Relaxed structures from a DFT study of C on As's site at the As core of the 90° Shockley partial in BAs (F-43m)

They can include metastable forms and reference structures, such as a clean host or a free molecule. Learned potentials proposed many of the starting structures, and made any amorphous part.

The defect in the dipole's cell (As287B288C, charge -1), relaxed in r2SCAN:
576
Lattice="16.5858 -16.6472 0.0114 18.557 16.6472 -0.0169 0 0 13.5337" pbc="T T T"
As 17.329 -14.204 0.022
B 19.241 -13.493 0.022
As 13.286 -11.443 0.015
As 19.156 -11.421 0.015
B 15.239 -10.737 0.017
B 21.072 -10.699 0.01
As 9.282 -8.681 0.016
As 15.206 -8.655 0.013
As 21.045 -8.645 0.007
B 17.166 -7.964 0.012
As 17.186 -5.887 0.012
B 24.942 -5.257 0.019
B 7.256 -5.169 0.009
B 13.267 -5.173 0.008
B 19.152 -5.202 0.006
As 7.189 -3.076 0.002
As 13.347 -3.086 0.01
B 3.209 -2.428 0.023
B 15.363 -2.415 0.01
As 15.579 -0.34 0.023
B 17.565 0.349 0.004
B 0.983 0.355 0.031
As 17.795 2.421 0.009
As 29.994 2.371 0.012
As 6.492 2.493 0.005
As 12.063 2.559 0.023
B 25.825 3 0.028
B 19.786 3.113 0.005
B 31.935 3.126 0.008
B 14.002 3.18 0.009
As 25.849 5.123 0.013
As 14.075 5.23 0.008
As 19.89 5.189 0.006
B 27.839 5.842 0.003
B 16.019 5.903 0.006
B 21.874 5.869 0.008
As 16.05 7.964 0.005
As 21.905 7.957 0.006
B 12.187 8.642 0.014
B 17.991 8.659 0.002
B 23.874 8.652 0.01
As 12.177 10.678 0.029
As 17.972 10.73 0
As 23.858 10.75 0.003
B 14.095 11.374 -0.007
B 19.91 11.431 0
As 19.831 13.508 -0.001
B 26.903 -2.601 0.108
As 2.986 -0.337 0.064
B 6.742 0.397 0.077
B 11.606 0.574 0.297
As 27.204 -0.606 0.404
B 9.952 0.569 0.991
As 29.48 -0.56 1.541
As 9.327 2.546 1.524
B 10.282 -5.123 1.649
As 10.306 -3.004 1.59
B 7.364 5.972 1.642
As 14.406 -14.216 1.708
B 16.333 -13.501 1.712
As 16.238 -11.428 1.707
As 22.042 -11.394 1.692
B 12.257 -10.783 1.706
B 18.175 -10.73 1.706
As 12.238 -8.671 1.699
As 18.141 -8.658 1.703
As 23.933 -8.645 1.678
B 8.291 -7.965 1.708
B 14.215 -7.968 1.706
B 20.083 -7.961 1.7
B 25.875 -7.997 1.696
As 25.871 -5.971 1.704
As 14.234 -5.872 1.706
As 20.102 -5.897 1.699
As 8.291 -5.838 1.696
B 16.22 -5.194 1.705
B 22.053 -5.22 1.694
As 22.125 -3.155 1.691
As 4.239 -3.103 1.717
As 16.311 -3.114 1.704
B 29.692 -2.585 1.695
B 24.073 -2.503 1.683
B 6.196 -2.364 1.729
B 12.393 -2.35 1.683
B 18.309 -2.43 1.692
As 18.493 -0.356 1.689
As 24.24 -0.424 1.674
B 20.495 0.331 1.662
B 33.223 0.344 1.68
B 14.7 0.366 1.726
As 14.901 2.442 1.703
As 20.749 2.401 1.688
As 3.641 2.456 1.706
B 28.87 2.978 1.702
B 16.865 3.124 1.702
B 22.788 3.056 1.686
B 5.518 3.198 1.687
B 11.177 3.316 1.681
As 28.828 5.117 1.694
As 16.964 5.197 1.698
As 22.862 5.153 1.693
As 11.2 5.321 1.688
B 24.861 5.826 1.714
B 13.141 5.939 1.698
B 18.928 5.887 1.698
As 24.878 7.95 1.701
As 13.155 7.974 1.704
As 18.964 7.965 1.696
B 15.086 8.658 1.696
B 20.923 8.658 1.696
As 15.067 10.714 1.695
As 20.907 10.744 1.695
B 16.988 11.418 1.691
B 22.861 11.456 1.695
As 16.903 13.486 1.68
B 18.817 14.199 1.686
As 18.61 16.29 1.695
B 27.803 -5.323 1.756
As 27.791 -3.298 1.798
As 12.732 -0.278 1.768
B 3.962 0.377 1.768
As 26.738 2.303 1.772
As 6.032 -0.264 1.867
B 26.194 0.272 1.935
As 9.847 -0.233 3.028
B 8.349 3.282 3.248
B 9.406 -2.295 3.29
As 32.272 -0.385 3.343
B 23.311 0.289 3.344
B 30.231 0.306 3.315
As 8.331 5.304 3.313
As 17.332 -14.204 3.403
B 19.242 -13.49 3.406
As 13.282 -11.45 3.396
As 19.153 -11.424 3.398
B 15.237 -10.743 3.397
B 21.073 -10.718 3.391
As 9.28 -8.684 3.398
As 15.206 -8.66 3.395
As 21.041 -8.662 3.39
B 11.251 -7.953 3.386
B 17.165 -7.968 3.394
B 22.972 -7.979 3.377
As 17.187 -5.892 3.394
As 22.976 -5.941 3.388
As 11.26 -5.832 3.369
B 24.918 -5.319 3.393
B 13.257 -5.158 3.398
B 19.15 -5.203 3.392
B 7.308 -5.11 3.397
As 24.93 -3.304 3.4
As 30.633 -3.21 3.407
As 13.319 -3.061 3.407
As 19.238 -3.132 3.39
As 7.296 -2.972 3.392
B 21.202 -2.451 3.387
B 3.189 -2.433 3.4
B 15.357 -2.407 3.404
As 21.359 -0.377 3.371
As 2.967 -0.34 3.414
As 15.563 -0.334 3.44
B 17.576 0.348 3.409
B 0.99 0.356 3.39
B 11.79 0.402 3.442
As 23.719 2.349 3.414
As 17.803 2.421 3.393
As 29.965 2.38 3.375
As 12.024 2.491 3.372
As 6.469 2.561 3.393
B 13.976 3.145 3.391
B 19.797 3.107 3.386
B 31.924 3.116 3.377
As 25.844 5.121 3.433
As 14.061 5.21 3.389
As 19.896 5.187 3.386
B 27.839 5.836 3.395
B 16.011 5.891 3.389
B 21.883 5.865 3.387
B 10.25 5.975 3.377
As 10.25 7.998 3.389
As 16.043 7.956 3.387
As 21.915 7.963 3.385
B 12.193 8.639 3.402
B 17.986 8.654 3.387
B 23.89 8.669 3.389
As 12.186 10.67 3.422
As 17.967 10.726 3.384
As 23.885 10.783 3.383
B 14.098 11.383 3.396
B 19.904 11.426 3.383
As 19.818 13.501 3.379
B 15.93 14.179 3.376
B 26.825 -2.601 3.507
B 25.816 3 3.475
B 6.924 0.565 3.694
As 26.513 -0.6 3.81
B 8.569 0.561 4.402
As 24.23 -0.58 4.937
As 9.188 2.528 4.927
As 10.294 -3.003 5.04
B 33.216 0.344 5.047
B 7.371 5.96 5.031
As 14.392 -14.219 5.089
B 16.326 -13.507 5.094
As 16.234 -11.432 5.091
As 22.039 -11.385 5.092
B 12.281 -10.75 5.088
B 18.171 -10.734 5.09
As 12.254 -8.654 5.079
As 18.137 -8.663 5.088
As 23.937 -8.647 5.068
B 8.289 -7.969 5.09
B 14.224 -7.959 5.085
B 20.077 -7.97 5.083
B 25.873 -7.98 5.089
As 25.872 -5.953 5.1
As 14.243 -5.871 5.083
As 20.093 -5.91 5.085
As 8.29 -5.844 5.085
B 27.808 -5.307 5.124
B 16.226 -5.193 5.086
B 22.038 -5.243 5.082
B 10.276 -5.124 5.066
As 22.094 -3.195 5.087
As 4.219 -3.122 5.084
As 16.321 -3.117 5.09
B 24.032 -2.589 5.11
B 29.652 -2.509 5.088
B 6.155 -2.367 5.082
B 18.317 -2.429 5.091
B 12.343 -2.345 5.119
As 18.506 -0.355 5.095
As 29.474 -0.415 5.055
B 20.487 0.336 5.078
B 3.842 0.373 5.119
B 14.583 0.372 5.144
As 14.886 2.441 5.091
As 20.738 2.407 5.086
As 3.637 2.462 5.088
B 16.861 3.12 5.082
B 22.759 3.075 5.092
B 28.953 3.083 5.096
B 5.522 3.217 5.091
B 11.126 3.186 5.061
As 11.172 5.248 5.068
As 16.963 5.195 5.08
As 22.852 5.165 5.088
As 28.879 5.172 5.083
B 24.847 5.85 5.101
B 13.119 5.904 5.082
B 18.928 5.883 5.078
As 13.143 7.952 5.09
As 18.963 7.961 5.077
As 24.872 7.96 5.086
B 15.081 8.64 5.08
B 20.922 8.652 5.077
As 15.068 10.695 5.08
As 20.903 10.736 5.074
B 16.987 11.416 5.076
B 22.854 11.442 5.074
As 16.909 13.488 5.074
B 18.826 14.199 5.074
As 18.626 16.292 5.061
As 27.789 -3.277 5.163
As 5.796 -0.284 5.172
As 12.501 -0.255 5.24
As 26.987 2.341 5.165
B 27.525 0.3 5.328
As 8.675 -0.263 6.406
B 9.136 -2.326 6.664
As 21.448 -0.391 6.738
As 32.348 -0.377 6.749
B 23.504 0.258 6.73
B 30.408 0.301 6.717
B 8.347 3.265 6.661
As 8.322 5.293 6.72
As 17.329 -14.204 6.789
B 19.241 -13.493 6.789
As 13.287 -11.442 6.783
As 19.156 -11.421 6.783
B 15.24 -10.737 6.785
B 21.072 -10.699 6.778
As 9.282 -8.68 6.783
As 15.207 -8.654 6.781
As 21.045 -8.645 6.777
B 11.256 -7.963 6.768
B 17.166 -7.964 6.781
B 22.981 -7.956 6.763
As 11.273 -5.854 6.75
As 17.187 -5.887 6.78
As 22.994 -5.91 6.779
B 24.944 -5.257 6.79
B 7.256 -5.169 6.776
B 13.267 -5.173 6.774
B 19.152 -5.202 6.78
As 30.612 -3.224 6.776
As 7.189 -3.077 6.769
As 13.347 -3.086 6.775
As 19.257 -3.13 6.791
B 21.248 -2.457 6.799
B 3.209 -2.428 6.79
B 15.363 -2.414 6.776
As 2.986 -0.337 6.831
As 15.579 -0.34 6.79
B 17.565 0.349 6.772
B 0.983 0.355 6.799
B 6.742 0.397 6.844
As 23.764 2.341 6.761
As 17.795 2.421 6.776
As 29.996 2.373 6.784
As 6.492 2.493 6.773
As 12.063 2.559 6.791
B 25.827 3.003 6.807
B 19.786 3.113 6.774
B 31.937 3.127 6.777
B 14.002 3.18 6.776
As 25.849 5.125 6.784
As 14.075 5.23 6.776
As 19.89 5.189 6.773
B 27.839 5.843 6.772
B 16.019 5.903 6.772
B 21.874 5.869 6.776
B 10.245 5.968 6.76
As 10.241 8.006 6.776
As 16.05 7.964 6.773
As 21.905 7.957 6.772
B 12.187 8.643 6.783
B 17.992 8.659 6.769
B 23.874 8.652 6.777
As 12.176 10.679 6.802
As 17.972 10.73 6.768
As 23.858 10.75 6.769
B 14.096 11.375 6.764
B 19.91 11.431 6.767
As 19.831 13.508 6.768
B 15.92 14.177 6.766
As 24.966 -3.217 6.876
B 26.904 -2.593 6.878
B 11.606 0.574 7.064
As 27.204 -0.597 7.181
B 9.952 0.569 7.758
As 29.475 -0.557 8.311
As 9.327 2.546 8.292
B 10.282 -5.123 8.415
As 10.306 -3.004 8.356
B 12.391 -2.351 8.449
B 20.49 0.335 8.436
B 7.365 5.982 8.412
As 14.408 -14.214 8.477
B 16.335 -13.499 8.48
As 16.24 -11.427 8.475
As 22.044 -11.388 8.461
B 12.257 -10.782 8.474
B 18.176 -10.728 8.474
As 12.238 -8.67 8.466
As 18.143 -8.657 8.471
As 23.936 -8.631 8.451
B 8.29 -7.964 8.476
B 14.214 -7.967 8.473
B 20.084 -7.957 8.469
B 25.862 -7.951 8.486
As 14.233 -5.873 8.473
As 20.103 -5.897 8.47
As 25.849 -5.902 8.514
As 8.291 -5.838 8.463
B 27.797 -5.315 8.515
B 16.217 -5.193 8.472
B 22.046 -5.217 8.474
As 22.179 -3.164 8.513
As 4.24 -3.102 8.484
As 16.303 -3.113 8.474
B 29.651 -2.584 8.484
B 6.197 -2.363 8.496
B 18.294 -2.429 8.469
As 24.264 -0.482 8.491
As 18.488 -0.356 8.458
As 12.731 -0.28 8.534
B 33.225 0.346 8.451
B 3.963 0.379 8.535
B 14.699 0.366 8.492
As 26.743 2.302 8.547
As 14.901 2.442 8.47
As 20.747 2.404 8.458
As 3.642 2.459 8.474
B 28.87 2.981 8.472
B 16.864 3.125 8.468
B 22.784 3.066 8.461
B 5.519 3.202 8.455
B 11.177 3.314 8.451
As 28.829 5.118 8.462
As 16.964 5.197 8.465
As 22.86 5.159 8.463
As 11.201 5.319 8.461
B 24.86 5.829 8.483
B 13.141 5.94 8.466
B 18.927 5.889 8.464
As 13.155 7.976 8.473
As 18.964 7.965 8.462
As 24.877 7.951 8.469
B 15.087 8.658 8.465
B 20.923 8.66 8.462
As 15.066 10.713 8.465
As 20.907 10.744 8.461
B 16.988 11.418 8.46
B 22.861 11.456 8.462
As 16.908 13.486 8.455
B 18.821 14.2 8.457
As 18.612 16.292 8.464
As 27.725 -3.295 8.601
As 6.032 -0.263 8.634
B 26.195 0.272 8.721
B 24.207 -2.643 8.765
As 9.847 -0.234 9.794
B 8.35 3.285 10.015
B 22.997 -7.931 10.145
As 11.259 -5.833 10.136
B 9.407 -2.296 10.057
As 21.359 -0.38 10.136
As 32.269 -0.384 10.11
B 23.31 0.297 10.107
B 30.226 0.309 10.08
As 29.965 2.382 10.143
As 12.026 2.487 10.139
B 31.925 3.117 10.144
As 8.331 5.308 10.08
B 10.248 5.984 10.143
As 19.823 13.502 10.147
B 15.922 14.18 10.142
As 17.335 -14.2 10.171
B 19.246 -13.484 10.173
As 13.282 -11.449 10.163
As 19.16 -11.414 10.165
B 15.237 -10.743 10.164
B 21.082 -10.701 10.158
As 9.28 -8.683 10.165
As 15.206 -8.66 10.162
As 21.058 -8.637 10.157
B 11.251 -7.953 10.153
B 17.164 -7.968 10.161
As 17.185 -5.892 10.161
As 23.022 -5.872 10.156
B 13.255 -5.158 10.165
B 19.145 -5.204 10.159
B 7.308 -5.109 10.164
B 24.915 -4.968 10.165
C 24.935 -3.284 10.178
As 30.62 -3.208 10.172
As 13.314 -3.062 10.174
As 19.231 -3.133 10.157
As 7.296 -2.971 10.159
B 21.19 -2.459 10.154
B 3.193 -2.432 10.167
B 15.348 -2.407 10.171
As 2.969 -0.339 10.181
As 15.559 -0.334 10.207
B 0.992 0.359 10.157
B 11.791 0.4 10.209
B 17.57 0.351 10.176
As 17.8 2.423 10.159
As 23.716 2.35 10.179
As 6.47 2.562 10.16
B 25.812 3.001 10.242
B 13.976 3.144 10.158
B 19.793 3.111 10.152
As 25.843 5.121 10.2
As 14.062 5.21 10.156
As 19.895 5.191 10.153
B 27.838 5.836 10.162
B 16.012 5.891 10.156
B 21.881 5.873 10.153
As 10.244 8.011 10.155
As 16.045 7.955 10.154
As 21.914 7.967 10.152
B 12.191 8.645 10.168
B 17.987 8.654 10.154
B 23.89 8.671 10.156
As 12.178 10.676 10.188
As 17.968 10.726 10.151
As 23.885 10.784 10.15
B 14.092 11.384 10.162
B 19.905 11.426 10.15
B 26.501 -2.732 10.271
B 6.924 0.566 10.46
As 26.469 -0.65 10.575
B 8.569 0.561 11.168
B 24.156 -2.709 11.56
As 24.231 -0.633 11.65
As 9.188 2.527 11.693
As 12.252 -8.655 11.845
As 23.94 -8.635 11.828
B 20.078 -7.967 11.848
B 25.861 -7.938 11.835
As 20.093 -5.91 11.849
As 25.851 -5.889 11.828
B 22.03 -5.241 11.837
B 10.275 -5.124 11.833
As 22.149 -3.205 11.803
As 10.293 -3.004 11.807
B 29.603 -2.51 11.826
B 6.156 -2.367 11.849
B 18.302 -2.428 11.848
As 29.459 -0.418 11.813
B 20.481 0.34 11.835
B 33.216 0.345 11.812
As 20.735 2.411 11.849
B 16.861 3.12 11.849
B 22.754 3.088 11.848
B 11.127 3.185 11.825
As 11.173 5.246 11.828
As 16.963 5.195 11.848
As 28.876 5.168 11.849
B 13.119 5.905 11.848
B 18.928 5.884 11.846
B 7.372 5.969 11.795
As 18.963 7.961 11.845
B 15.082 8.639 11.845
B 20.922 8.653 11.845
As 15.067 10.694 11.843
As 20.903 10.737 11.841
B 16.986 11.416 11.841
B 22.854 11.443 11.841
As 16.911 13.489 11.834
B 18.827 14.2 11.838
As 18.626 16.293 11.826
As 14.393 -14.218 11.855
B 16.326 -13.506 11.861
As 16.234 -11.432 11.858
As 22.041 -11.38 11.857
B 12.279 -10.752 11.855
B 18.172 -10.733 11.857
As 18.138 -8.663 11.853
B 8.289 -7.968 11.857
B 14.222 -7.96 11.852
As 14.241 -5.872 11.851
As 8.29 -5.844 11.852
B 27.801 -5.305 11.897
B 16.223 -5.193 11.852
As 27.721 -3.282 11.889
As 4.22 -3.121 11.851
As 16.313 -3.117 11.854
B 12.342 -2.345 11.887
As 18.501 -0.354 11.858
As 5.797 -0.284 11.939
B 3.844 0.374 11.886
B 14.582 0.372 11.912
As 26.983 2.326 11.922
As 14.886 2.441 11.858
As 3.639 2.465 11.855
B 28.948 3.078 11.86
B 5.523 3.221 11.857
As 22.849 5.173 11.851
B 24.846 5.853 11.866
As 13.143 7.954 11.854
As 24.872 7.961 11.853
As 12.5 -0.256 12.008
B 27.506 0.275 12.076
As 8.676 -0.263 13.172
B 9.136 -2.326 13.431
B 23.497 0.262 13.439
B 8.347 3.264 13.426
B 11.256 -7.963 13.535
B 22.981 -7.957 13.526
As 11.273 -5.854 13.518
As 22.993 -5.911 13.532
As 24.963 -3.214 13.492
As 30.606 -3.225 13.512
As 19.257 -3.13 13.529
B 21.248 -2.457 13.506
As 21.445 -0.389 13.489
As 32.344 -0.378 13.51
B 30.401 0.298 13.475
As 23.761 2.344 13.498
As 8.322 5.293 13.481
B 10.245 5.967 13.512
As 10.242 8.004 13.514
B 15.916 14.177 13.516
